First-principles data

RPBE against the same mixture predicts that In$_3$Sr in I4/mcm, #140 (compare: mixture) has a RPBE energy relative to the mixture of competing phases of 34 meV per atom. DFT-r2SCAN gives LaNi$_2$Sb$_2$ in P4/nmm, #129 a volume per atom of 20.2 Å³ per atom.